Calculated properties

Calculations on C$_{26}$H$_{20}$N$_2$ [C2] with r²SCAN+rVV10 yield a 2p-projected electron count per C site in the occupied bands of 2.8, a band center ε_2p − E$_{VBM}$ of occupied C states of -5.02 eV, a 1s-projected electron count per H site in the occupied bands of 0.7, a band center ε_1s − E$_{VBM}$ of occupied H states of -5.76 eV, a 2p-projected electron count per N site in the occupied bands of 3.5 and a band center ε_2p − E$_{VBM}$ of occupied N states of -3.88 eV.

Calculations on IrCa$_3$Ba [Pm$\bar{3}$m] with r²SCAN yield a bulk modulus K of 31 GPa.

Calculations on perovskite lutetium chromite with r²SCAN+U yield an average net Bader charge per Lu atom of 2.21 e, an average net Bader charge per Cr atom of 1.85 e and an average net Bader charge per O atom of -1.35 e.

With HSE, we obtain for Zn$_2$K$_3$RbH$_8$ [P$\bar{3}$m1] a computed minimum vertical gap between the valence and conduction bands of 4.26 eV and a computed E$_g$ (with SOC) of 4.26 eV.